DFT results

Within PBE0, Mg-site Li complexed with Mg-site Li (LiMg–LiMg) in rock-salt magnesium monoxide is found to have an association energy (Li(Mg)⁰ + Li(Mg)⁰ ⇌ (Li(Mg)-Li(Mg))⁰, positive means attraction) of 0.40 eV, an association energy (Li(Mg)⁻ + Li(Mg)⁰ ⇌ (Li(Mg)-Li(Mg))⁻, positive means attraction) of 0.18 eV and an association energy (Li(Mg)⁻ + Li(Mg)⁻ ⇌ (Li(Mg)-Li(Mg))²⁻, positive means attraction) of -0.48 eV.